Within GGA-PBEsol, Pd12SnBiAs2 (palladium tin bismuth arsenide) [P2/m, no. 10] (remark: doubtful: the cell and its end members may not have kept one structure) is found to have an excess enthalpy over a mechanical mixture of R-3m Pd6BiAs and R-3m Pd6SnAs of 4.613 meV per atom.